DFT results

crystal, space group, system, theory, bond length H-C (the shortest at the defect) [Å], mean distance from C to 3 C neighbours (for the defect's C) [Å], net spin moment [μB]
3C-SiC, F-43m, "C on Si's site next to interstitial H, 3C polytype, charge 0, C3v symmetry", r²SCAN, 1.096, 1.582, 1